formula  system  theory  remark  product energy relative to the isolated reactants [eV]  reaction energy (from the separated reactants to the product, at the best site found) [eV]
unfunctionalized a-InGaZnO<sub>4</sub>  reaction BCl3 → BCl2* + Cl* (dissociative adsorption), simulation cell of area 1.16 nm²  RPBE//r2SCAN+rVV10  not checked against measurements; one patch of a glass that a learned potential made  -1.68  -2.13